Computed values

clean AlN(10-10), reaction PH3(g) → PH2* + H* (dissociative adsorption; PH2 goes to the Al atom and H to the N atom) at two top atoms that face each other across a trough (bare Al and bare N), 1.23 nm² cell; r2SCAN+rVV10; length of the new P-Al bond in the product 2.39 Å; length of the new H-N bond in the product 1.03 Å